Calculated properties

DFT (PBEsol) gives a sheet of ZrS2 an ionization potential (IP) of 6.4 eV. DFT (PBEsol) gives an ultrathin sheet of ordered Ge0.5Sn0.5SSe an ionization potential (IP) of 5.9 eV. DFT-LDA gives a sheet of ZrSSe (remark: doubtful) an ionization potential (IP) of 5.9 eV. DFT (PBE) gives a sheet of CoCl2 (+1.5% uniaxial strain along a shortest lattice vector) an ionization potential (IP) of 6.3 eV. HSEsol predicts that an ultrathin sheet of ordered Sn0.5Si0.5F4 has an ionization potential (IP) of 12.4 eV. HSE06@PBE predicts that a sheet of PbO has an ionization potential (IP) of 5.4 eV. r2SCAN meta-GGA gives an ultrathin sheet of ScBCO (remark: doubtful) an ionization potential (IP) of 4.6 eV. optB88-vdW gives an ultrathin sheet of BiSbSeTe2 (remark: doubtful) an ionization potential (IP) of 5.5 eV. PBE0@PBE predicts that an ultrathin sheet of WTe2 (+0.8% biaxial strain in its plane) has an ionization potential (IP) of 5.3 eV. DFT (PBE) predicts that a sheet of As2Sb2S3Te3 has an ionization potential (IP) of 4.6 eV. DFT (PBEsol) gives a sheet of MoSeTe (+1.2% biaxial strain in its plane) an ionization potential (IP) of 5.1 eV. DFT (PBEsol) gives an ultrathin sheet of BiSbSe3 an ionization potential (IP) of 5.6 eV.